| Compound | System | Method | Remark | Result |
|---|---|---|---|---|
| gas-phase dissociative electron attachment e⁻ + ZrCl3(OPh) → ZrCl3⁻ + OPh | - | r2SCAN-D4//ωB97X-D3(BJ) | not checked against measurements; a ground state's spin is unsure | thermodynamic threshold (T = 0 K) 2.81 eV |
| β-Si3N4 | Cd(Si) center, N↑ − N↓ equivalent to 1 μB at q = -1 and 0 μB at q = -2 | HISS | such values missed their lab check | emission linewidth at 0 K for electron capture by the -1 charge state 0.63 eV; free-to-bound emission linewidth at 0 K (hole capture in charge state -2) 0.58 eV |
| H-terminated Si(100)-(2×1), one H per surface dimer atom | reaction Si-H* + MoCp2H2 → Si-MoH(C5H5)2* + H2 (MoCp2H2 = bis(cyclopentadienyl)dihydridomolybdenum), 1.18 nm² of surface per supercell | HSE06-D3(BJ)//r2SCAN+rVV10 | not checked against measurements | reaction energy before product desorption, relative to the separated reactants -1.04 eV; net reaction energy with reactants and products at infinite separation -0.96 eV; energy of desorption of the volatile product 0.08 eV |
| an isolated pair of neutral As and Tl atoms | lowest electronic state found, the interaction energy over the bare nuclei's repulsion | scalar-relativistic r2SCAN | not checked against measurements; lacks spin-orbit coupling, which matters here | screening function at r = 1.1 Å 0.00398; screening function at r = 1.2 Å 0.00274; screening function at r = 1.3 Å 0.00189; screening function at r = 1.4 Å 0.00130; screening function at r = 1.5 Å 0.000881; screening function at r = 1.6 Å 0.000586 |
| vitreous HfO2 | reaction Hf-O + CH3OH → Hf-OCH3 + H-O of one molecule with one Hf-O bond, single representative site, initially r(Hf–O) = 2.2 Å, 8 O on the attacked Hf, 3 Hf on the leaving O, angles to the bond 103°/144°, final state (FS) | r2SCAN+rVV10 | a learned potential made the glass; other bonds change too; the attacked bond doesn't fully break | net Bader charge of the hafnium atom under attack 2.67 e; Bader charge on the leaving O atom -1.33 e; net atomic charge of the molecule's O from Bader analysis -1.22 e; Bader charge on the transferred H atom 0.63 e |
| uncovered (111) face of CoSi2 with a terminal silicon–cobalt–silicon trilayer | surface Si atom (bonded to 3 Co and 2 Si, and to Al of the adsorbate; level with the adsorbate-free surface's top heavy atom; one of 3 alike) beside reacted AlHMe2 (split into CH3Al (on Co and Si), H (on Co and Si) and CH3 (on Si)), coverage 0.91 × 10¹⁴ cm⁻² | r2SCAN on r2SCAN+rVV10 geometries | other products may be lower | ground-state q_Bader(Si) 0.19 e; net Bader charge of the core-ionized silicon atom, core-hole charge included -0.66 e; difference between the highest and lowest initial-state Si 2p3/2 shifts of like atoms 0.06 eV |
| Mn on Hf's site in free-standing monolayer 1T-HfS2 | - | rev-vdW-DF2 | such values missed their lab check | (0/2+) transition level above the valence band -0.64 eV; (0/2+) transition level below the conduction band 1.86 eV; charge-state transition energy E(+2/0) on the absolute vacuum scale -7.16 eV |
| AlN, layered hexagonal, buckling suppressed by constraint, Sc dopant on 8.33% of cation sites | Al44Sc4N48 SQS supercell, one configuration, coherent with wurtzite (0001) at -1% biaxial strain | r²SCAN | not checked against measurements | ΔE relative to the wurtzite film 465.0 meV per formula unit |
| unsupported 7-cation-layer ZrO2 (011) slab cleaved from the antipolar Pbca phase | indexed with a = 10.1 Å, b = 5.3 Å, c = 5.1 Å, no adsorbates | r2SCAN+rVV10 | not checked against measurements | CN_eff (cation layer 1 from the surface, two-face average) 4.7; CN_eff (cation layer 2 from the surface, two-face average) 6.2; CN_eff (cation layer 3 from the surface, two-face average) 6.8; CN_eff (cation layer 4 from the surface, two-face average) 6.8 |
| H at the coincidence boundary between Cu (111) and Ti (0001) | areal solute density 1/0.66 nm⁻², commensurate 4:3 surface cells, θ = 30°, ε(Ti) = -0.6%, -0.6% | RPBE | the same calculation in r2SCAN missed its lab check; an idealized interface, with no sites tried inside the Ti; the conductor would break within itself first | Δ(2γ_int) per solute atom in the Rice-Wang model, solute on the Ti fracture surface (negative = embrittling) -0.66 eV |
| gas-phase dissociative electron attachment e⁻ + NEt3 → CH3CH2N(CH2)CH2CH3 + CH3⁻ | parent molecule: triethylamine | ωB97M-V//ωB97X-D3(BJ) | not checked against measurements | thermodynamic threshold (T = 0 K) 3.30 eV |
| a free-standing (10-10) film of 6 cation layers cut from wurtzite (P63mc) AlN | bare | LDA on r2SCAN+rVV10 geometries | not checked against measurements | E_surf (mean of both faces) 2.5 J/m^2; ΔE vs. bulk WZ (P63mc) 395.1 meV per cation; absolute vacuum-level difference between the two surfaces 0.00 eV |
| gaseous InH(NEt2)⁻ | singlet, anion of: (diethylamido)hydridoindium | ωB97X-D3(BJ) | - | energy of zero-point vibrations 3.859 eV |
| rutile TiO2 with 2 Sc_Ti and 1 V_O per 8-f.u. cell | energetically preferred among the configurations studied, no residual stress, space group No. 44 (Imm2), a ≤ b (ideal rutile host axes), monodomain at 0 K with strain held fixed | PBEsol | the same calculation in r2SCAN+rVV10 missed its lab check; undoped rutile TiO2 comes out much too soft | c-axis large-signal dielectric constant κ for a ±1 MV/cm field swing 41.2; polarization change ΔP along c under an applied field of 1 MV/cm 3.56 μC cm⁻²; stored energy density U under an electric field of 1 MV/cm along c 1.78 J/cm³ |
| CH3CH2I adsorbed on W(110) | - | optB88-vdW//rev-vdW-DF2 | the same calculation in rev-vdW-DF2 missed its lab check on binding energies | adsorption Gibbs free energy ΔG_ads(T, p) at T = 200 °C and p = 10 Pa, harmonic approximation -0.12 eV; adsorption Gibbs free energy ΔG_ads(T, p) at T = 300 °C and p = 10 Pa, harmonic approximation 0.12 eV; adsorption Gibbs free energy ΔG_ads(T, p) at T = 400 °C and p = 10 Pa, harmonic approximation 0.36 eV |
| CHNC(ads) → CH(ads) + CN(ads) on IrSi(011) with Si termination, axes b < a < c | - | optB88-vdW//rev-vdW-DF2 | the same calculation in rev-vdW-DF2 missed its lab check | E_a from the adsorbed reactant 1.08 eV |